{"compound": "WCo3Al2", "space_group": "P4/mmm", "system": "-0.75% biaxial strain in the (001) plane", "method": "PET-OMat-S (machine-learned potential)", "E(ε) − E(0) [meV per atom]": 1.442, "direction-averaged in-plane stress σip (positive for tension) [GPa]": -2.600}
{"compound": "Ca2MgPd2", "space_group": "Immm, #71", "method": "PET-OMAD-S (machine-learned potential)", "remark": "without LO-TO splitting", "top zone-centre optical mode [cm^-1]": 287}
{"compound": "BaPdSb", "space_group": "P-6m2, #187", "method": "PBEsol", "E_f [eV atom⁻¹]": -0.90}
{"compound": "InGaAl2Sb4", "space_group": "P-42m, #111", "method": "r2SCAN", "CBM effective mass [m_0]": 0.13}
{"compound": "Cs3AgTe", "space_group": "P63/m, #176", "system": "uniaxial strain ε = -1.5% along [0001]", "method": "HSE06", "remark": "without LO-TO splitting", "top zone-centre optical mode [cm^-1]": 145}
{"compound": "LaTlSe2", "space_group": "R-3m, #166", "method": "PBEsol", "elastic constant C13 [GPa]": 29.70, "elastic constant C33 [GPa]": 58.33, "elastic constant C44 [GPa]": 26.24, "VRH Poisson's ratio": 0.280, "longitudinal sound velocity vl (polycrystalline) [km/s]": 3.179, "polycrystalline transverse sound velocity [km/s]": 1.759}
{"compound": "Sr2Mg2Au2SiGe3", "space_group": "C2, #5", "method": "PBEsol", "longitudinal sound velocity vl (polycrystalline) [km/s]": 4.214, "polycrystalline transverse sound velocity [km/s]": 2.431, "Debye characteristic temperature from elastic data [K]": 291.7}
{"compound": "Na2SbO3F", "space_group": "I4mm", "method": "r2SCAN+D3(BJ)", "remark": "doubtful: it includes the strain energy of another functional's geometry", "E_f [eV atom⁻¹]": -2.01}
{"compound": "CuSiO3", "space_group": "Pmma, #51", "system": "biaxially strained by -0.5% in the (001) plane", "method": "r2SCAN+D3(BJ)", "remark": "not the ground state", "wavenumber of the lowest-lying optical phonon at the Brillouin zone centre (negative if imaginary) [cm^-1]": 45.89}
{"compound": "Ga4SnSb2Te", "space_group": "I-42m, #121", "method": "LDA", "wavenumber of the lowest-lying optical phonon at the Brillouin zone centre (negative if imaginary) [cm^-1]": 50.40}
{"compound": "Mo3IrAgAl3", "space_group": "P3m1", "method": "PBEsol", "mean atomic volume [A^3/atom]": 16.2}
{"compound": "Y3GaN", "space_group": "Pm-3m, #221", "system": "uniaxial strain ε = +0.8% along [001]", "method": "r2SCAN-L", "average DOS within approximately ±0.2 eV of the Fermi level [states/eV per atom]": 0.386, "E(ε) − E(0) [meV per atom]": 0.758, "σ (uniaxial, tension positive) [GPa]": 1.462}